First-principles data

* an N vacancy near the interface of Al2O3 on Al0.25Ga0.75N(0001), 6.1 Å into the Al0.25Ga0.75N from interface 2, the N face, (000-1), of Al0.25Ga0.75N against Al2O3, total charge +2, reaction: H in the N vacancy → the vacancy + H on a nearby anion: HISS + transition-state theory with a kT/h prefactor (remark: one path at one site in one model; the products have a lower arrangement; not checked against measurements) decadic logarithm of the ZPVE-corrected rate constant of the reverse reaction in s⁻¹ at 125 °C 2.9, decadic logarithm of the ZPVE-corrected rate constant of the reverse reaction in s⁻¹ at 400 °C 7.2
* O vacancy in the vicinity of the a-InGaZn4O7/a-Al2O3 interface, 0.7 Å into the amorphous Al2O3 from interface 1, total charge +2, reaction: H in the O vacancy + H on a nearby anion → the vacancy + H2: HISS + transition-state theory with a kT/h prefactor (remark: one path at one site in one model; the H2 is bound to the site; not checked against measurements) decadic logarithm of the ZPVE-corrected rate constant of the reverse reaction in s⁻¹ at 125 °C 2.8, decadic logarithm of the ZPVE-corrected rate constant of the reverse reaction in s⁻¹ at 400 °C 7.1
* regular O atom near the interface of amorphous Al2O3 on β-Ga2O3(-201), 5.0 Å into the amorphous Al2O3 from interface 1, total charge +1, reaction: O-H → H on another O, sought towards the channel's middle: HISS + transition-state theory with a kT/h prefactor (remark: one path at one site in one model; the products have a lower arrangement; not checked against measurements) decadic logarithm of the ZPVE-corrected rate constant of the reverse reaction in s⁻¹ at 125 °C 6.9, decadic logarithm of the ZPVE-corrected rate constant of the reverse reaction in s⁻¹ at 400 °C 9.6
* Si dangling bond (three C back bonds) near the interface of SiO2 with the polar faces of 4H-SiC, 0.8 Å into the 4H-SiC from interface 1, the Si face, (0001), of 4H-SiC against SiO2, total charge 0, reaction: Si• + HCl → Si-Cl + H: HSE06 + transition-state theory with a kT/h prefactor (remark: one path at one site in one model; the released atom ends up bonded, not free; an end point may not be fully relaxed; not checked against measurements) decadic logarithm of the ZPVE-corrected rate constant of the reverse reaction in s⁻¹ at 125 °C -15.6, decadic logarithm of the ZPVE-corrected rate constant of the reverse reaction in s⁻¹ at 400 °C -3.7
* O vacancy in the vicinity of the a-InGaZnO4/a-SiO2 interface, 1.3 Å into the amorphous InGaZnO4 from interface 1, total charge +1, reaction: H in the O vacancy → the vacancy + H on a nearby anion: r²SCAN + transition-state theory with a kT/h prefactor (remark: one path at one site in one model; the products have a lower arrangement; not checked against measurements) decadic logarithm of the ZPVE-corrected rate constant of the reverse reaction in s⁻¹ at 125 °C 8.6, decadic logarithm of the ZPVE-corrected rate constant of the reverse reaction in s⁻¹ at 400 °C 10.6
* host O atom near the interface of a-HfO2 on a-InGaZn4O7, 3.1 Å into the amorphous HfO2 from interface 2, total charge +1, reaction: O-H → H on another O, sought towards the channel's middle: HSE06 + transition-state theory with a kT/h prefactor (remark: one path at one site in one model; the products have a lower arrangement; not checked against measurements) decadic logarithm of the ZPVE-corrected rate constant of the reverse reaction in s⁻¹ at 125 °C 11.0, decadic logarithm of the ZPVE-corrected rate constant of the reverse reaction in s⁻¹ at 400 °C 12.0
* regular Si-O bond near the interface of SiO2 on Si(001), 0.7 Å into the amorphous SiO2 from interface 1, total charge 0, reaction: among the atoms of Si-O + H2O, a step that breaks O-H and forms Si-O and O-H: r²SCAN+rVV10 + transition-state theory with a kT/h prefactor (remark: one path at one site in one model; a more direct path may be much lower; not checked against measurements) decadic logarithm of the ZPVE-corrected rate constant of the reverse reaction in s⁻¹ at 125 °C 9.9, decadic logarithm of the ZPVE-corrected rate constant of the reverse reaction in s⁻¹ at 400 °C 11.4
* regular Al–O bond near the a-Al2O3/bixbyite In2O3(001) interface, 2.0 Å into the amorphous Al2O3 from interface 2, total charge 0, reaction: Al-O + H2 → Al-H + H-O: RPBE + transition-state theory with a kT/h prefactor (remark: one path at one site in one model; may include a change elsewhere in the stack; an end point may not be fully relaxed; not checked against measurements) decadic logarithm of the ZPVE-corrected rate constant of the reverse reaction in s⁻¹ at 125 °C 8.2, decadic logarithm of the ZPVE-corrected rate constant of the reverse reaction in s⁻¹ at 400 °C 10.3
* an N dangling bond (backed by two Si and one Ga) near the interface of Si3N4 on the polar faces of Al0.25Ga0.75N, 1.1 Å into the amorphous Si3N4 from interface 1, the metal face, (0001), of Al0.25Ga0.75N against Si3N4, total charge 0, reaction: N-H + H′2 → N-H′ + HH′: HISS + transition-state theory with a kT/h prefactor (remark: one path at one site in one model; an end point may not be fully relaxed; more than one step, with one saddle converged; not checked against measurements) decadic logarithm of the ZPVE-corrected rate constant of the reverse reaction in s⁻¹ at 125 °C -12.4, decadic logarithm of the ZPVE-corrected rate constant of the reverse reaction in s⁻¹ at 400 °C -1.9
* an O vacancy near the interface of amorphous HfO2 on amorphous Al2O3, 1.9 Å into the amorphous HfO2 from interface 1, total charge +2, reaction: H in the O vacancy + H on a nearby anion → the vacancy + H2: HISS + transition-state theory with a kT/h prefactor (remark: one path at one site in one model; not checked against measurements) decadic logarithm of the ZPVE-corrected rate constant of the reverse reaction in s⁻¹ at 125 °C -21.3, decadic logarithm of the ZPVE-corrected rate constant of the reverse reaction in s⁻¹ at 400 °C -7.1
* three-coordinated Ge defect (2 × Ge, 1 × O neighbors) near the interface of Ge(001) with Al2O3, 0.3 Å into the Ge from interface 2, the lower (001) face of Ge against Al2O3, total charge 0, reaction: Ge• + HF → Ge-F + H: HSE06 + transition-state theory with a kT/h prefactor (remark: one path at one site in one model; the released atom ends up bonded, not free; not checked against measurements) decadic logarithm of the ZPVE-corrected rate constant of the reverse reaction in s⁻¹ at 125 °C 10.7, decadic logarithm of the ZPVE-corrected rate constant of the reverse reaction in s⁻¹ at 400 °C 11.8
* Ga dangling bond with two As and one O back-bond near the Al2O3/Ga-terminated GaAs(001) interface, 0.8 Å into the GaAs from interface 1, the upper cation-terminated (001) face of GaAs against Al2O3, total charge 0, reaction: Ga• + H2O → Ga-OH + H: HISS + transition-state theory with a kT/h prefactor (remark: one path at one site in one model; the released atom ends up bonded, not free; an end point may not be fully relaxed; more than one step, with one saddle converged; the products have a lower arrangement; not checked against measurements) decadic logarithm of the ZPVE-corrected rate constant of the reverse reaction in s⁻¹ at 125 °C 7.7, decadic logarithm of the ZPVE-corrected rate constant of the reverse reaction in s⁻¹ at 400 °C 10.1
* an O vacancy near the interface of SiO2 on relaxed Si0.25Ge0.75(001), 0.1 Å into the Si0.25Ge0.75 from interface 1, total charge 0, reaction: Si-Si + H2 → Si-H + H-Si: HISS + transition-state theory with a kT/h prefactor (remark: one path at one site in one model; not checked against measurements) decadic logarithm of the ZPVE-corrected rate constant of the reverse reaction in s⁻¹ at 125 °C -10.6, decadic logarithm of the ZPVE-corrected rate constant of the reverse reaction in s⁻¹ at 400 °C -0.8
* regular Ga-O bond near the a-HfO2/a-InGa3Zn2O8 interface, 1.6 Å into the amorphous InGa3Zn2O8 from interface 2, total charge 0, reaction: among the atoms of Ga-O + H2, a step that breaks Ga-O, In-O, In-O, Hf-O, Hf-H and H-H and forms In-H, O-Hf and O-H: HSE06 + transition-state theory with a kT/h prefactor (remark: one path at one site in one model; a more direct path may be much lower; the products have a lower arrangement; not checked against measurements) decadic logarithm of the ZPVE-corrected rate constant of the reverse reaction in s⁻¹ at 125 °C 10.9, decadic logarithm of the ZPVE-corrected rate constant of the reverse reaction in s⁻¹ at 400 °C 11.9
* near-interface Si dangling-bond defect (two Ge neighbors, one O neighbor) in HfO2/SiO2/strained Si0.75Ge0.25(001) (lattice-matched in plane to Si), 0.4 Å into the Si0.75Ge0.25 from interface 4, the lower (001) face of Si0.75Ge0.25 against SiO2, total charge +1, reaction: Si-H → bare Si + H in a nearby bond: HSE06 + transition-state theory with a kT/h prefactor (remark: one path at one site in one model; this method missed its lab check) decadic logarithm of the ZPVE-corrected rate constant of the reverse reaction in s⁻¹ at 125 °C 1.3, decadic logarithm of the ZPVE-corrected rate constant of the reverse reaction in s⁻¹ at 400 °C 6.3
* a regular O atom near the interface of amorphous HfO2 on amorphous In2O3, 0.0 Å into the amorphous HfO2 from interface 1, total charge +1, reaction: O-H → H on another O, sought towards the channel's middle: HSE06 + transition-state theory with a kT/h prefactor (remark: one path at one site in one model; not checked against measurements) decadic logarithm of the ZPVE-corrected rate constant of the reverse reaction in s⁻¹ at 125 °C 3.1, decadic logarithm of the ZPVE-corrected rate constant of the reverse reaction in s⁻¹ at 400 °C 7.3
* normal Si-Si bond near the interface between SiO2 and Si0.75Ge0.25(001) strained to the Si lattice constant, 1.6 Å into the Si0.75Ge0.25 from interface 1, total charge 0, reaction: Si-Si + NH3 → Si-NH2 + H-Si: r²SCAN+rVV10 + transition-state theory with a kT/h prefactor (remark: one path at one site in one model; not checked against measurements) decadic logarithm of the ZPVE-corrected rate constant of the reverse reaction in s⁻¹ at 125 °C -7.7, decadic logarithm of the ZPVE-corrected rate constant of the reverse reaction in s⁻¹ at 400 °C 1.0
* a Si dangling bond (backed by two O and one Ge) near the interface of SiO2 on Ge(001), 1.1 Å into the amorphous SiO2 from interface 2, total charge 0, reaction: Si• + H2O → Si-OH + H: r²SCAN + transition-state theory with a kT/h prefactor (remark: one path at one site in one model; the released atom ends up bonded, not free; more than one step, with one saddle converged; not checked against measurements) decadic logarithm of the ZPVE-corrected rate constant of the reverse reaction in s⁻¹ at 125 °C 3.2, decadic logarithm of the ZPVE-corrected rate constant of the reverse reaction in s⁻¹ at 400 °C 7.4
* near-interface N-Si2 dangling bond in the Si3N4/Si(001) system, 1.6 Å into the amorphous Si3N4 from interface 2, total charge +1, reaction: N-H → bare N + H in a nearby bond: HISS + transition-state theory with a kT/h prefactor (remark: one path at one site in one model; the atom ends bonded to another, not bare; a carrier stays in the bands, so the reacting atoms have another charge; not checked against measurements) decadic logarithm of the ZPVE-corrected rate constant of the reverse reaction in s⁻¹ at 125 °C -3.7, decadic logarithm of the ZPVE-corrected rate constant of the reverse reaction in s⁻¹ at 400 °C 3.3
* V_O near the interface of amorphous HfO2 deposited on monolayer MoS2, 1.1 Å into the amorphous HfO2 from interface 1, total charge +2, reaction: H in the O vacancy + H on a nearby anion → the vacancy + H2: HSE06+D3(BJ) + transition-state theory with a kT/h prefactor (remark: one path at one site in one model; may include a change elsewhere in the stack; not checked against measurements) decadic logarithm of the ZPVE-corrected rate constant of the reverse reaction in s⁻¹ at 125 °C -1.8, decadic logarithm of the ZPVE-corrected rate constant of the reverse reaction in s⁻¹ at 400 °C 4.4
* silicon dangling bond backed by one germanium, one oxygen and one silicon atom near the interface of HfO2/SiO2 on Si0.5Ge0.5(001) strained to the silicon lattice, 0.4 Å into the Si0.5Ge0.5 from interface 4, the lower (001) face of Si0.5Ge0.5 against SiO2, total charge +1, reaction: Si-H + H on an anion → bare Si + H2: r²SCAN + transition-state theory with a kT/h prefactor (remark: one path at one site in one model; the same calculation in HSE06 missed its lab check) decadic logarithm of the ZPVE-corrected rate constant of the reverse reaction in s⁻¹ at 125 °C 4.6, decadic logarithm of the ZPVE-corrected rate constant of the reverse reaction in s⁻¹ at 400 °C 8.2
* dangling bond on an As atom back-bonded to one As, one Ga and one In, near the interface between Al2O3 and In0.5Ga0.5As(001) terminated by As, 1.4 Å into the In0.5Ga0.5As from interface 2, the lower As-terminated (001) face of In0.5Ga0.5As against Al2O3, total charge 0, reaction: among the atoms of As• + H2O, a step that breaks O-H and forms As-H: RPBE + transition-state theory with a kT/h prefactor (remark: one path at one site in one model; a more direct path may be much lower; not checked against measurements) decadic logarithm of the ZPVE-corrected rate constant of the reverse reaction in s⁻¹ at 125 °C 10.5, decadic logarithm of the ZPVE-corrected rate constant of the reverse reaction in s⁻¹ at 400 °C 11.7
* O vacancy in the vicinity of the a-InGa3Zn2O8/a-Al2O3 interface, 2.6 Å into the amorphous InGa3Zn2O8 from interface 1, total charge +1, reaction: H in the O vacancy → the vacancy + H on a nearby anion: r²SCAN + transition-state theory with a kT/h prefactor (remark: one path at one site in one model; the products have a lower arrangement; not checked against measurements) decadic logarithm of the ZPVE-corrected rate constant of the reverse reaction in s⁻¹ at 125 °C 5.2, decadic logarithm of the ZPVE-corrected rate constant of the reverse reaction in s⁻¹ at 400 °C 8.6
* an O vacancy near the interface of amorphous ZrO2 on amorphous SiO2, 0.3 Å into the amorphous ZrO2 from interface 1, total charge 0, reaction: the O vacancy + H2 → 2 H on its cations: r²SCAN + transition-state theory with a kT/h prefactor (remark: one path at one site in one model; the H2 is bound to the site; may include a change elsewhere in the stack; not checked against measurements) decadic logarithm of the ZPVE-corrected rate constant of the reverse reaction in s⁻¹ at 125 °C -2.4, decadic logarithm of the ZPVE-corrected rate constant of the reverse reaction in s⁻¹ at 400 °C 4.1